| crystal | space group | system | method | result |
|---|---|---|---|---|
| Si$_{3}$Ti$_{5}$ | P6$_{3}$/mcm, no. 193 | vacancy-mediated migration of Fe, replacing titanium, with a titanium-site vacancy as its partner | r2SCAN | m_Fe, lowest-energy state 2.26 μ_B; defect relaxation volume in the ground state -12.9 Å^3; nearest iron-silicon separation in the lowest-energy state 2.54 Å; nearest iron-titanium separation in the lowest-energy state 2.55 Å |
| CZr | Fm$\bar{3}$m, no. 225 | migration of the Fe interstitial | RPBE on r²SCAN geometries | magnetic moment of Fe at the transition state 1.02 μ_B |
| B$_{2}$Zr | P6/mmm, no. 191 | migration of the Fe interstitial | r2SCAN | m_Fe, lowest-energy state 1.56 μ_B; defect relaxation volume in the ground state 22.3 Å^3; nearest iron-boron separation in the lowest-energy state 1.91 Å |
| Ti2N | P42/mnm | Fe migration by the vacancy mechanism, on Ti's site, paired with a vacancy of Ti | optB86b-vdW on r²SCAN geometries | m_Fe, lowest-energy state 1.21 μ_B |